Experimentally, undoped HgO (montroydite, Pnma) has a band gap of 1.9 eV. At the PBE+D3(BJ) level, a Cl atom occupying an O lattice site in cinnabar-type HgO (-0.75% biaxial strain in the (0001) plane, 1/12 doping) shows a theoretical widest band gap in the vicinity of the Fermi level of 0.561 eV and a theoretical energy separation between the highest filled and lowest empty states of 0.000 eV.